compound & symmetry & theory & near-Fermi-level density of states (DOS, window half-width ≈ 0.2 eV) [states/eV per atom] & spin polarization near EF [%] & largest on-site spin moment [μB] \\
\hline
FeB4 & P63/mmc & BEEF-vdW & 0.317 & 4.91 & 0.744 \\